First-principles data

We ran PBEsol on Cd4STe3 (P-43m) and found that its volume is 31.8 A^3/atom. We ran rVV10 on an isolated sheet of Hf3SnS8 (P2/m) (1-layer) and found that its CBM effective mass is 0.33 m_0. We ran rVV10 on an isolated sheet of sodium hexachloropalladate(IV) (R-3) (thickness of 4 layers) and found that its cleavage energy is 0.29 J m-2. When N_{O} in La3AlO (Pm-3m) (1-in-8 replacement) is calculated with OFR2 (remark: doubtful: it includes the strain energy of another functional's geometry), the substitutional energy is 2.61 eV. When Sr2AuIn3 (Cm) is calculated with HSE12, the N(E) within ~0.2 eV of EF is 0.371 states/eV per atom. We ran r2SCAN on La4Pt (I4/m) and found that its N(E) within ~0.4 eV of EF is 1.241 states/eV per atom. We ran GFN1-xTB (tight binding) on Bi4STeSe4 (Cm) and found that its compression modulus is 55 GPa. We ran HISS+SOC on a (100)-oriented surface of PdCu3 (I4/mmm) (5.5 Å thick film) and found that its N(E) within ~0.2 eV of EF is 0.184 states/eV per atom. We ran rev-vdW-DF2 on a (010)-oriented surface of Ta11Nb (Cmmm) (13.9 Å thick film) (remark: doubtful: it includes the strain energy of another functional's geometry) and found that its surface energy γ is 2.70 J m-2. When a (100)-oriented surface of Ni5Cu6 (C2/m) (12.2 Å thick film) is calculated with r²SCAN+rVV10 (remark: doubtful: it includes the strain energy of another functional's geometry), the surface energy γ is 2.82 J m-2. We ran TASK on Ge_{B} in Li2B2S5 (Cmcm) (1-in-8 replacement) (remark: doubtful) and found that its computed widest DOS gap near the Fermi level EF is 1.151 eV. When neutral Co_{Mn} (site 2 of 2) in Mn6IrCo (P-6m2) (vs. pure elements, 24 atoms/cell) is calculated with HSE06 (remark: doubtful: it includes the strain energy of another functional's geometry), the formation energy is -1.27 eV.